DFT results

NaCu2O2 (space group Pnma) by r2SCAN+U -> V/N 11.8 Å3/atom
Y$_{2}$ScNi$_{2}$Bi$_{5}$ (space group P$\bar{4}$m2) by r2SCAN+rVV10 -> V/N 24.6 Å3/atom
Ti$_{6}$Mn$_{9}$Ga$_{2}$Si (space group C222$_{1}$) by r²SCAN -> shear modulus G 86 GPa, Young's modulus 194 GPa
KTcO(AsO4) (space group C2/c), (10-1) surface by r²SCAN -> γ$_{surf}$ 0.56 J/m2
Cu$_{3}$RuO$_{4}$ (space group P$\bar{1}$) by r2SCANh -> theoretical minimum direct band gap 1.24 eV, density ρ 6.23 g cm⁻³
AgZn2AlTe4 (space group I-42m) by r2SCAN+rVV10 -> density ρ 5.52 g cm⁻³, formation energy with respect to competing phases 5 meV/atom, crystal binding energy relative to isolated atoms 3.00 eV per atom
Sr$_{2}$PtGe (space group Amm2) by r2SCAN+rVV10 -> formation energy -0.79 eV per atom
aluminum orthoborate (space group Pna2$_{1}$) by r²SCAN -> formation energy -2.88 eV per atom
ScNbV4In2 (space group P4/mmm) by r²SCAN -> magnetic moment per atom 0.00 μB/atom
Ti$_{2}$AsF (space group P4/mmm) by r2SCAN+rVV10 -> formation energy -1.56 eV per atom
Cr$_{2}$InC (space group P6$_{3}$/mmc) by r²SCAN -> bulk elastic modulus 122 GPa
CoO (space group C2/m) by r2SCAN+U -> formation energy -1.19 eV per atom [observed: CoO (Fm-3m): formation enthalpy -237.9 kJ/mol]
MnRh$_{3}$Sb$_{4}$ (space group Pbam) by r2SCAN+rVV10 -> formation energy -0.46 eV per atom
CsK$_{2}$LiGe$_{2}$Si$_{2}$ (101) (space group Pnma) by r²SCAN (remark: may be polar) -> γ$_{surf}$ 0.33 J/m2
Zr$_{3}$NbNi$_{2}$ (space group Fd$\bar{3}$m) by r²SCAN -> V/N 17.8 Å3/atom
Ag$_{2}$ZnIn (space group Pmmn) by r2SCAN+rVV10 -> density ρ 9.42 g cm⁻³, formation energy with respect to competing phases 31 meV/atom, crystal binding energy relative to isolated atoms 2.69 eV per atom, DOS at E$_{F}$ 0.24 per eV per atom
chlorate of potash phase II (space group R3m) by r²SCAN -> formation energy -0.80 eV per atom [observed: KClO3 (monoclinic, P21/m): formation enthalpy -93.5 kcal/mol (298 K)]
Hf2SiN4 (space group Pca21) by r²SCAN -> theoretical minimum direct band gap 2.19 eV
CoAlO3 (space group C2/m) by r2SCAN+U -> magnetic moment per atom 0.00 μB/atom
La$_{2}$ScN$_{3}$ (space group P1) by r²SCAN -> density ρ 6.12 g cm⁻³, formation energy with respect to competing phases 81 meV/atom, crystal binding energy relative to isolated atoms 6.04 eV per atom
V$_{9}$TlSn$_{2}$ (0001) (space group P$\bar{3}$c1) by r²SCAN -> WF 3.85 eV
Zr$_{4}$CoPd$_{4}$Pb$_{4}$ (101) (space group P$\bar{4}$2m) by r²SCAN -> γ$_{surf}$ 1.41 J/m2
AlHTe (space group P212121) by r2SCAN+rVV10 -> magnetic moment per atom 0.00 μB/atom
InGeTe (space group R-3m), start: HSE06 by G0W0 from HSE06 with spin-orbit coupling -> class margin from G₀W₀ quasiparticle energies 0.05 eV, E$_{inv}$ (G0W0, negative for inverted bands) -0.05 eV, lasting inversion energy from one-shot GW -0.05 eV